Q: What does PBEsol on r2SCAN geometries give for Li diffusing interstitially in Mo1 Si2 (I4/mmm) (remark: not checked against measurements; may not be converged with the cell's size)?
A: The solution energy at the highest saddle point, relative to bulk Li is 5.29 eV.

Task: estimate the RPBE on r2SCAN geometries result for Ag diffusing interstitially in Ta (Im-3m) (remark: not checked against measurements).
Answer: solution energy at the highest saddle point, relative to bulk Ag 5.32 eV